WTa (Fd-3m, #227) by PBEsol => conduction-electron mean free path at 300 K 11.44 nm
HfCu2In (Fm-3m, #225) by r²SCAN => conduction-electron mean free path at 300 K 9.961 nm
Ba2As (Fm-3m, #225) by PBEsol => conduction-electron mean free path at 300 K 4.203 nm
Sc3Ga (Pm-3m, #221) by r²SCAN (remark: doubtful) => conduction-electron mean free path at 300 K 1.384 nm
NbCu2Ag (P4/mmm, #123) by r²SCAN => conduction-electron mean free path at 300 K 4.208 nm
HfVW2 (F-43m) by r²SCAN => conduction-electron mean free path at 300 K 3.926 nm
Ba2P (Fm-3m, #225) by r²SCAN => conduction-electron mean free path at 300 K 5.583 nm
rock salt InAs by PBEsol => conduction-electron mean free path at 300 K 4.183 nm
Sc3Al (Pm-3m, #221) by PBEsol => conduction-electron mean free path at 300 K 3.201 nm
SrPtSb (P63/mmc) by r²SCAN => conduction-electron mean free path at 300 K 3.487 nm
MgYCu2 (Fm-3m, #225) by r²SCAN => conduction-electron mean free path at 300 K 3.838 nm
PtGaSi (F-43m, #216) by r²SCAN => conduction-electron mean free path at 300 K 6.677 nm
Zr3Ir2NiZnAl2 (Amm2, #38), in the unit cell of Ti3Ir2NiZnAl2 by r²SCAN => conduction-electron mean free path at 300 K 5.660 nm
Ir2ZnGe (Fm-3m, #225) by r²SCAN => conduction-electron mean free path at 300 K 14.80 nm
SrPtAs (P-6m2, #187) by r²SCAN => conduction-electron mean free path at 300 K 4.287 nm
Hf3InB (Pm-3m, #221) by r²SCAN => conduction-electron mean free path at 300 K 4.164 nm
YNi (Pm-3m) by r²SCAN => conduction-electron mean free path at 300 K 8.705 nm
AlPdNiIn (F-43m) by r²SCAN => conduction-electron mean free path at 300 K 10.60 nm
trigonal BaSi2 (P-3m1), -2.25% biaxial strain in the (11-20) plane by r²SCAN => conduction-electron mean free path at 300 K 8.676 nm
ZrTaRu2 (Fm-3m, #225) by r²SCAN => conduction-electron mean free path at 300 K 4.727 nm
TaMoW2 (Fm-3m, #225) by r²SCAN => conduction-electron mean free path at 300 K 19.33 nm
CaMoB4 (P6/mmm, #191) by r²SCAN => conduction-electron mean free path at 300 K 11.08 nm
Ca2PdRh (Fm-3m, #225) by r²SCAN => conduction-electron mean free path at 300 K 30.88 nm
TaNiSi (F-43m, #216), 20 GPa by r²SCAN (remark: doubtful) => conduction-electron mean free path at 300 K 1.486 nm
ordered Hf0.5Ti0.5B2 (P6/mmm, #191), 1/1 SL by PBEsol => conduction-electron mean free path at 300 K 42.33 nm
MoPdZn2 (P4/mmm) by PBEsol (remark: doubtful) => conduction-electron mean free path at 300 K 6.535 nm
AgPtSb (F-43m) by r²SCAN => conduction-electron mean free path at 300 K 3.568 nm
YMgAl4 (F-43m, #216) by r²SCAN => conduction-electron mean free path at 300 K 4.148 nm
BaPdSb (P-6m2, #187) by r²SCAN => conduction-electron mean free path at 300 K 6.626 nm
BaCa2Mg (Fm-3m) by r²SCAN => conduction-electron mean free path at 300 K 8.677 nm
ordered Zr0.5Ti0.5B2 (P6/mmm, #191), 1/1 SL by PBEsol => conduction-electron mean free path at 300 K 44.60 nm
AuSb (P63/mmc) by r²SCAN => conduction-electron mean free path at 300 K 5.978 nm